r2SCAN with half a core hole gives an O atom (of a hydroxyl; neighbours Ga at 1.93 Å (which has 4 O), Ga at 2.05 Å (5 O), In at 2.57 Å (5 O); H at 0.982 Å; 0.98 Å from the defect) at interstitial H (charge +1; as a hydroxyl; nearest metals Ga at 2.3 Å, Ga at 2.5 Å, In at 3.2 Å, Ga at 3.4 Å and In at 3.5 Å) in a-InGaZnO$_4$ (cooling rate 270 K/ps) (remark: such values missed their lab check; a learned potential made the glass; includes a lasting rearrangement of the glass) a shift of the onset of the O K-edge absorption (relative to the same atom without the defect) of 1.72 eV and a shift of the centroid of the O K-edge absorption (relative to the same atom without the defect) of 1.07 eV.